First-principles data

r²SCAN run on Ti₂Cu₂Zn (Cmmm, No. 65) finished: electric field gradient V_zz at Ti = 1.87 ×10²¹ V/m², EFG asymmetry parameter η at the Ti site = 0.08, Ti quadrupolar coupling constant C_Q (absolute value) = 11.1 MHz, highest pure quadrupole resonance frequency of titanium = 2.39 MHz, electric field gradient V_zz at Cu = 2.78 ×10²¹ V/m², EFG asymmetry parameter η at the Cu site = 0.88
r²SCAN run on BaSrIn₂ (P4/mmm, No. 123) finished: shear modulus = 17.7 GPa, E = 43.9 GPa, Poisson ratio = 0.24, ρ_calc = 5.24 g/cm³, incompressibility K = 28.1 GPa, Ranganathan–Ostoja-Starzewski anisotropy index = 1.4